r2SCAN molecular dynamics run on clean Si(100)-p(2×2) asymmetric-dimer surface after addition of 10.2 Cl/nm², one impact of a neutral 15 eV Ar atom, at normal incidence, aiming point 0.1 Å from the highest-lying atom (Cl), impact line 0.10 Å from Cl 1.0 Å higher than the top and 1.68 Å from Si at the top, slab temperature 0 K, depths taken below the host's highest atom, negative above it (remark: one trajectory, not a mean) finished: kinetic energy of the projectile (at 1.3 fs) = 15.01 eV, kinetic energy of the projectile (at 8.9 fs) = 14.90 eV, kinetic energy of the projectile (at 16.7 fs) = 13.74 eV, kinetic energy of the projectile (at 25.3 fs) = 7.22 eV, kinetic energy of the projectile (at 27.5 fs) = 4.92 eV, kinetic energy of the projectile (at 66.9 fs) = 0.02 eV